Calculated properties

Cs4Pd (space group Im-3m) / r2SCAN+rVV10, from the Fermi surface / mean intraband plasma frequency 1.17 eV
Sm12Ni27Sb20 (space group Pmm2) / r2SCAN+rVV10, from the Fermi surface / mean intraband plasma frequency 2.65 eV
Lu2PSe (space group R-3m) / r2SCAN+rVV10, from the Fermi surface / mean intraband plasma frequency 4.90 eV
KY2CCl2 (space group P6_3/mmc) / r2SCAN, from the Fermi surface / mean intraband plasma frequency 2.86 eV
Bi3S4 (space group R-3m) / r2SCAN+D4, from the Fermi surface / mean intraband plasma frequency 2.93 eV
TaAu2 (space group P6/mmm) / r2SCAN+rVV10, from the Fermi surface / mean intraband plasma frequency 5.04 eV
1T-rhodium ditelluride / r2SCAN, from the Fermi surface / mean intraband plasma frequency 5.37 eV
MgCdIn2 (space group F-43m) / r2SCAN+rVV10, from the Fermi surface / mean intraband plasma frequency 9.08 eV